Calculated properties

Calculations on diiron boride in I4/mcm (at a pressure of 4.5 GPa) with DFT (PBEsol) yield a lattice constant a of 4.961 Å, a unit-cell parameter c of 4.127 Å, a mass per unit volume of 8.009 g cm⁻³, a mean nearest-neighbour distance of 2.102 Å, a d_min(B–first shell) of 2.064 Å and a d_max from B to its first coordination shell of 2.121 Å. Experimentally, Fe2B (tetragonal, I4/mcm) at ambient pressure has a = 5.109 Å and a density of 7.34 g/cm³ (theoretical density).

With WC, we obtain for ordered Ga4.5In1.5N in P-3m1 an electronic density of states near the Fermi level (within about 0.4 eV) of 0.386 states/eV per atom.

With HLE16, we obtain for ZrHfLi4Na4O8 in P-1 (remark: doubtful) a reciprocal of the direction-averaged inverse hole effective mass of 1.924 mₑ.

Calculations on Mo4Ru3 in I4/mmm (with the lattice vectors of W3Mo4) with MACE-MPA-0 (machine-learned potential) yield a c11 of 130.6 GPa, a c12 of 173.2 GPa, a c13 of 148.9 GPa, a c33 of 163.4 GPa and a c44 of -48.02 GPa.